L12-ordered Au3Ag was studied in PBEsol, where its calculated bandgap equals 0.00 eV.
NiRh3Al4 (Im-3m) was studied in PBEsol, where its calculated bandgap equals 0.00 eV.